Calculated properties

Compound, Symmetry, Case, Theory, Remark, Effective mass of electrons [m_0]
Cd4TeS3, P-43m, -, PBE, -, 0.09
Bi₃SbTe₆, "Cm, no. 8", "2D sheet, 3 layers thick", LDA, -, 0.08
Pb3BiSb5Te12, -, sheet, r2SCAN, -, 0.11
ordered Ga₀.₅Al₀.₅Sb, "Cm, no. 8", -, PBE, -, 0.03
Al₂InScO₆, "R3, no. 146", -, PBEsol, -, 0.41
GaInSc₂O₆, "R3, no. 146", -, PBEsol, -, 0.38
PtSnS₄, "C2/m, no. 12", -, PBE+D3(BJ), -, 0.41
Mo2S3Se, -, sheet, GFN1-xTB (tight binding), -, 0.55
PbZrGeSiO₈, "I4̄, no. 82", -, PBEsol, -, 0.31
SnCdI₃Br, "Cm, no. 8", "2D sheet, 1-layer", rev-vdW-DF2, -, 0.43
gold(I) bromide (AuBr), "P4₂/ncm, no. 138", -, MS2, -, 0.80
Al₂InP₂As, "P3m1, no. 156", -, PBEsol+D3, -, 0.34
ordered PbS₀.₆Te₀.₄, "R3̄m, no. 166", -, LDA, doubtful, 0.12
AlInScY₂N₅, "Imm2, no. 44", -, PBEsol, -, 0.32
AgScP₂S₆, "P3̄1c, no. 163", "2D sheet, 2 layers thick", PBE+D3(BJ), -, 3.66
Hf2ZrTiN4Br4, Fmm2, "sheet, 2 layers", PBE+D3(BJ), -, 0.34
Zr₃HfSi₂N₈, "Pm, no. 6", -, PBEsol, -, 0.51
selenium monosulfide (SeS), "P2, no. 3", -, PBE+D3(BJ), doubtful, 0.32
Al4As3P, P-43m, -, PBEsol, -, 0.30
SnCs₂Cl₃I₃, "Fmm2, no. 42", -, LDA, -, 0.39
AgKLi₂F₄, "I4̄, no. 82", -, LDA, doubtful: it relaxed to a cell whose proportions differ from the given one's by over 8%, 0.62
ScSbSeTe₂, "R3m, no. 160", -, rVV10, doubtful, 0.71
Li8SeS3, Pm-3m, -, PBE, -, 0.40
MgZn4S4Se, R3m, -, r2SCAN, -, 0.19